* bare Cu(111) versus amorphous SiO2 with 4.1 OH per nm², initial uptake of HfCl4 after the inhibitor diethyl sulfide (100 Pa; a layer with a one-molecule gap in each cell wherever it stays), precursor at 10 Pa: transition-state theory on optB88-vdW//r²SCAN+rVV10 (no better than guessing on published processes) (remark: r2SCAN+rVV10 missed its lab check on sticking probabilities; first steps on ideal surfaces, not a film's selectivity; one patch of a glass that a learned potential made; the limits are for a further step that takes 1 s or no time; the slab has a lower form; this approach missed its lab check on selectivity; uptake on Cu(111) is rough) lower bound on log10(r_uptake on Cu(111) / r_uptake on SiO₂) at 150 °C -8.1, lower bound on log10(r_uptake on Cu(111) / r_uptake on SiO₂) at 250 °C -9.6, lower bound on log10(r_uptake on Cu(111) / r_uptake on SiO₂) at 350 °C -10.5, upper bound of log_10(r_Cu(111)/r_SiO₂), r = uptake rate, at 150 °C 0.0, upper bound of log_10(r_Cu(111)/r_SiO₂), r = uptake rate, at 250 °C 0.0, upper bound of log_10(r_Cu(111)/r_SiO₂), r = uptake rate, at 350 °C 0.0